DFT results

rev-vdW-DF2 predicts that adsorbed HCO on Ru(0001) with preadsorbed F at 11.8 atoms/nm² (in-plane cell area 1.02 nm²) has a shortest bond from adsorbate C to surface Ru of 2.06 Å, a shortest bond from adsorbate O to surface Ru of 2.09 Å, a C-H bond length within the adsorbate of 1.11 Å and a C-O bond length within the adsorbate of 1.23 Å.